{"formula": "dissociative electron ionisation of an isolated SiH(SiH3)2 molecule into SiH3SiH⁺, neutral SiH3 and 2 outgoing electrons", "xc": "CCSD(T)//ωB97X-D3(BJ)", "remark": "not checked against measurements", "thermochemical onset at 0 K [eV]": 10.84}
{"formula": "dissociative ionization of gaseous WO2Br2 into WOBr2 + O⁺ + 2 e⁻ by electron impact", "xc": "PBE0-D3(BJ)//ωB97X-D3(BJ)", "remark": "not checked against measurements; a ground state's spin is unsure", "thermochemical onset at 0 K [eV]": 20.70}
{"formula": "the gas-phase dissociative ionization e⁻ + Ta(NtBu)F3 → TaF3⁺ + NtBu + 2 e⁻", "xc": "B2GP-PLYP-D3(BJ)//ωB97X-D3(BJ)", "remark": "not checked against measurements", "thermochemical onset at 0 K [eV]": 14.34}
{"formula": "the gas-phase dissociative ionization e⁻ + V(OMe)2 → V(OMe) + OCH3⁺ (rearranged) + 2 e⁻", "xc": "PBE0-D3(BJ)//ωB97X-D3(BJ)", "remark": "not checked against measurements", "thermochemical onset at 0 K [eV]": 11.97}